{"formula": "monoclinic TiV5C4", "sg": "C2/m, No. 12", "xc": "r²SCAN", "bulk elastic modulus [GPa]": 232}
{"formula": "monoclinic Sr3CaPd", "sg": "Cm, No. 8", "xc": "r²SCAN", "bulk elastic modulus [GPa]": 17}
{"formula": "triclinic Cd2CP2O6Cl2·5H2O", "sg": "P-1, No. 2", "xc": "DD-r²SCANH with spin-orbit coupling", "computed VBM–CBM gap [eV]": 7.7}
{"formula": "tetragonal Nb3S2", "sg": "I4/mmm, No. 139", "xc": "r²SCAN+rVV10", "net magnetic moment μ [μB per atom]": 0.0}